DFT results

| Compound | Case | Theory | Remark | Result |
|---|---|---|---|---|
| interstitial hydrogen in amorphous indium zinc oxide (In:Zn = 1:1) | 26 sites able to capture electrons sampled, E_F − E_CBM = 0 | HSE06 (relaxed in HSE06) | a learned potential made the glass | fraction of sites with stable charge state +1 100 % |
| an O vacancy holding one H in amorphous Ga-Zn oxide (Ga:Zn = 2:1) | 24 sampled sites that can trap electrons, Fermi level at the conduction band minimum | r2SCAN meta-GGA | a learned potential made the glass; not checked against measurements | fraction of sites with stable charge state +1 100 % |
| H_O (one H on an O site) in amorphous In-Ga-Zn oxide with In:Ga:Zn = 3:1:2 | 17 sites able to capture electrons sampled, E_F − E_CBM = 0 | DD-PBE0 | a learned potential made the glass; not checked against measurements | fraction of sites with stable charge state +1 100 % |
| substitutional H on an O site in amorphous indium zinc oxide (In/Zn = 1/2) | 21 sites able to capture electrons sampled, E_F − E_CBM = 0 | HISS | a learned potential made the glass; not checked against measurements | fraction of sites with stable charge state +1 100 % |
| substitutional H on an O site in amorphous indium zinc oxide (In/Zn = 1/5) | 17 sites able to capture electrons sampled, E_F − E_CBM = 0 | HSE06 hybrid DFT | a learned potential made the glass; not checked against measurements | fraction of sites with stable charge state +1 100 % |
| interstitial hydrogen in amorphous indium gallium oxide (In:Ga = 1:5) | 32 sites able to capture electrons sampled, E_F − E_CBM = 0 | HISS | a learned potential made the glass | fraction of sites with stable charge state +1 56 %; fraction of sites with stable charge state -1 44 % |
| interstitial hydrogen in amorphous indium gallium zinc oxide (In:Ga:Zn = 2:1:2) | 28 sites able to capture electrons sampled, E_F − E_CBM = 0 | DD-PBE0 | a learned potential made the glass | fraction of sites with stable charge state +1 96 %; fraction of sites with stable charge state -1 4 % |
| H_i in amorphous InGaZnO4 with a low mass density of 5.24 g/cm³ | 32 sites able to capture electrons sampled, E_F − E_CBM = 0 | HSE06 hybrid DFT | a learned potential made the glass | fraction of sites with stable charge state +1 94 %; fraction of sites with stable charge state -1 6 % |